Calculated properties

When a GaCaLiF6(11-20) slab (P312) (7.6 Å thick layer) is calculated with r2SCAN-L, the IP is 8.42 eV. We ran DFT-PBEsol on Mg14MnGa (P-6m2) and found that its average DOS within approximately ±0.4 eV of the Fermi level is 0.453 states/eV per atom, its spin polarization near the Fermi level is -23.07 % and its highest spin moment of any atom is 3.842 Bohr magnetons.